| Compound | Space group | System | Theory | Remark | Result |
|---|---|---|---|---|---|
| ordered Ga0.25Al0.75N | P-43m | neutral vacancy on the Ga sublattice, 32-atom supercell | r2SCAN meta-GGA | - | net spin moment of the cell 3 μB; largest spin moment on one atom 0.465 μB |
| HfSTe | - | vanadium incorporated on the Hf sublattice in a sheet, +2% in-plane biaxial strain, 25% V doping | MS2 | doubtful: the moment doesn't fit the electron count, so bands are partly filled on this k-mesh | net spin moment of the cell 1.625 μB; largest spin moment on one atom 1.703 μB |
| La3ScO6 | Amm2 | F incorporated on the O sublattice (next to 5 La, 2 O and 1 Sc), dopant: F, 16.7% | DFT (PBEsol) | - | net spin moment of the cell 1 μB; largest spin moment on one atom 0.093 μB |
| zinc-blende BeSe | F-43m | neutral Be-on-Se antisite, 54-atom supercell | rVV10 | - | net spin moment of the cell 1.999 μB; largest spin moment on one atom 0.359 μB |
| In5GaP6 | P3m1 | neutral In interstitial, 36-atom cell | DFT (PBEsol) | doubtful | net spin moment of the cell 0.023 μB; largest spin moment on one atom 0.002 μB |
| W4SeTe7 | Pm | Fe substituting for W (site 1 of 4), 1 in 8 | r2SCAN meta-GGA | - | net spin moment of the cell 2.016 μB; largest spin moment on one atom 2.694 μB |
| InScAlN3 | P3m1 | O incorporated on the N sublattice (next to 3 In and 3 Sc), dopant: O, 16.7% | revPBE | doubtful | net spin moment of the cell 0.280 μB; largest spin moment on one atom 0.117 μB |
| BAlP2 | R3m | neutral vacancy on the Al sublattice, 28-atom supercell | DFT (PBEsol) | doubtful: the moment doesn't fit the electron count, so bands are partly filled on this k-mesh | net spin moment of the cell 0.509 μB; largest spin moment on one atom 0.047 μB |
| Y4MgZnSe8 | I-4m2 | Sb incorporated on the Se sublattice (next to 1 Mg and 3 Y), 1/16 substitution | DFT (PBE) | doubtful | net spin moment of the cell 0.246 μB; largest spin moment on one atom 0.062 μB |
| ilmenite TiFeO3 | R-3 | Co substituting for Fe, 1 in 8 | HSEsol | - | net spin moment of the cell 31 μB; largest spin moment on one atom 3.440 μB |
| nitratine (NaNO3) | - | F incorporated on the O sublattice, dopant: F, 16.7% | mBJ | - | net spin moment of the cell 1 μB; largest spin moment on one atom 0.394 μB |
| tetragonal LaVO4 | I4_1/amd | N incorporated on the O sublattice, dopant: N, 4.17% | DFT (PBEsol) | - | net spin moment of the cell 1 μB; largest spin moment on one atom 0.496 μB |
| ZnGaAlO4 | Imma | Li incorporated on the Zn sublattice, 1/4 substitution | AM05 | - | net spin moment of the cell 0.994 μB; largest spin moment on one atom 0.136 μB |
| InTiF4 | P-43m | neutral vacancy on the In sublattice, 24-atom supercell | DFT (PBEsol) | - | net spin moment of the cell 3 μB; largest spin moment on one atom 0.473 μB |
| kesterite-type Cu2ZnSnS4 | - | vanadium incorporated on the Sn sublattice, 1/4 substitution | DFT (PBE) | - | net spin moment of the cell 1 μB; largest spin moment on one atom 1.076 μB |
| ordered W0.5Mo0.5O2 | P-6m2 | neutral vacancy on the W sublattice, 24-atom supercell | PBE+D3(BJ) | - | net spin moment of the cell 0.093 μB; largest spin moment on one atom 0.021 μB |
| MgSiO3 | C2/m | Ag incorporated on the Mg sublattice, 1/6 substitution | r2SCAN meta-GGA | - | net spin moment of the cell 1 μB; largest spin moment on one atom 0.390 μB |
| Hf2ZrSe6 | P-3m1 | P incorporated on the Se sublattice (site 1 of 3), 1/24 substitution | DFT-LDA | doubtful | net spin moment of the cell 0.330 μB; largest spin moment on one atom 0.024 μB |
| ordered Zr0.5Hf0.5O2 | P-4m2 | neutral vacancy on the Zr sublattice, 24-atom supercell at +1% (001) epitaxial strain | DFT (PBEsol) | - | net spin moment of the cell 4 μB; largest spin moment on one atom 0.553 μB |
| monoclinic HfO2 | P2_1/c | neutral vacancy on the Hf sublattice, 24-atom supercell | DFT (PBE) | doubtful: the moment doesn't fit the electron count, so bands are partly filled on this k-mesh | net spin moment of the cell 2.136 μB; largest spin moment on one atom 0.676 μB |
| GaAl5P6 | Cm | Sn incorporated on the P sublattice (site 2 of 6), 1/18 substitution | DFT (PBE) | doubtful: the moment doesn't fit the electron count, so bands are partly filled on this k-mesh | net spin moment of the cell 0.775 μB; largest spin moment on one atom 0.171 μB |
| MnFeNi | I4mm | neutral Ni-on-Mn antisite, 54-atom supercell | DFT (PBE) | doubtful | net spin moment of the cell 0.345 μB |
| Ge3SiO8 | P2/m | neutral Ge vacancy (site 1 of 2), 48-atom cell | DFT (PBE) | doubtful: the moment doesn't fit the electron count, so bands are partly filled on this k-mesh | net spin moment of the cell 3.567 μB; largest spin moment on one atom 0.272 μB |
| Zn2SiO4-II | - | neutral vacancy on the Zn sublattice, 28-atom supercell | DFT (PBEsol) | - | net spin moment of the cell 2 μB; largest spin moment on one atom 0.177 μB |
| Ru2GeSi | P21 | Co substituting for Ru (next to 3 Ge, 6 Ru and 4 Si), 1 in 16 | DFT (PBE) | - | net spin moment of the cell 1 μB; largest spin moment on one atom 0.810 μB |
| Rb2MnS2 | Ibam | Ba incorporated on the Rb sublattice, dopant: Ba, 25% | DFT (PBEsol) | - | net spin moment of the cell 9 μB; largest spin moment on one atom 3.899 μB |
| MnTi2SnO6 | R3 | neutral vacancy on the Mn sublattice, 40-atom supercell | DFT (PBEsol) | - | net spin moment of the cell 15 μB; largest spin moment on one atom 4.389 μB |
| Se | P3_121 | neutral single vacancy, 27-atom supercell | PBE+D4 | doubtful: the moment doesn't fit the electron count, so bands are partly filled on this k-mesh | net spin moment of the cell 0.522 μB; largest spin moment on one atom 0.085 μB |
| gamma-Ni | - | In at a substitutional site, dopant: In, 12.5% | DFT-LDA | doubtful | net spin moment of the cell 2.448 μB |
| H4MnO2Cl2 | C2/m | S incorporated on the Cl sublattice, 1/8 substitution | DFT (PBEsol) | not the ground state; doubtful: the cell isn't fully relaxed | net spin moment of the cell 19 μB; largest spin moment on one atom 4.446 μB |
| Li2TaNbO6 | R3 | Ti incorporated on the Nb sublattice, 1/4 substitution | RPBE | - | net spin moment of the cell 1 μB; largest spin moment on one atom 0.113 μB |
| ordered In0.5Ga0.5N | P3m1 | Zn incorporated on the Ga sublattice (site 3 of 3), 1/9 substitution | DFT (PBE) | doubtful | net spin moment of the cell 0.195 μB; largest spin moment on one atom 0.016 μB |